Calculated properties

CF3CO adsorbed on Ir(111) precovered with 5.8 O per nm², 1.03 nm² cell | RPBE//rev-vdW-DF2 (remark: the same calculation in rev-vdW-DF2 missed its lab check on clean surfaces) | formation energy relative to H$_2$O(g), CH$_4$(g), HF(g) and H$_2$(g): 5.29 eV | coverage-induced change in adsorption energy from the clean surface (positive if weaker): 0.32 eV
Rh(CH$_2$CHCH$_2$)$_2$ on Rh(100) | optB88-vdW//rev-vdW-DF2 (remark: the same calculation in rev-vdW-DF2 missed its lab check) | ΔE$_f$ (vs. Rh(s), CH$_4$(g), H$_2$(g)): 4.05 eV
adsorbed NH$_2$ on Ru(0001) with preadsorbed PF$_3$ at 2.9 per nm², 1.02 nm² cell | r²SCAN+rVV10//rev-vdW-DF2 (remark: the same calculation in rev-vdW-DF2 missed its lab check on clean surfaces) | reaction energy of formation from gaseous NH$_3$ and gaseous H$_2$: -0.87 eV | coverage-induced change in adsorption energy from the clean surface (positive if weaker): -0.06 eV